First-principles data

crystal & case & method & remark & result \\
\hline
Ta substituting for Ti in amorphous Ti$_{35}$Al$_{15}$N$_{50}$ & average over sites & PBEsol on r2SCAN geometries & not checked against measurements; a learned potential made the glass; other atoms move most in some hops; some hops don't start from their lowest state; sites were chosen for an easy hop of the host's atom & energy barrier for hopping into an adjacent Ti vacancy 0.65 eV; ΔQ relative to Ti self-diffusion (ΔE$_{m}$ − E$_{b}$, vacancy mechanism, E$_{b}$ > 0 for attraction) 0.00 eV \\
Pd substituting for Ti in amorphous Ti$_{42}$Si$_{8}$N$_{50}$ & average over sites & r²SCAN & not checked against measurements; a learned potential made the glass; sites were chosen for an easy hop of the host's atom & energy barrier for hopping into an adjacent Ti vacancy 0.49 eV \\